According to DFT (r2SCAN), GaS2BrO8 (C2/m) has a valence-band separation E_v1 − E_v2 of 0.36 eV.

According to r2SCAN+rVV10, BaAcAsTe (R3m) has a valence-band separation E_v1 − E_v2 of 0.00 eV.

At the r2SCAN+rVV10 level, Tl2GeS3 (P-1) shows a valence-band separation E_v1 − E_v2 of 0.01 eV.

According to r2SCAN+rVV10, C12H18Cl3NO2Si2Ti (P-1) has a valence-band separation E_v1 − E_v2 of 0.03 eV.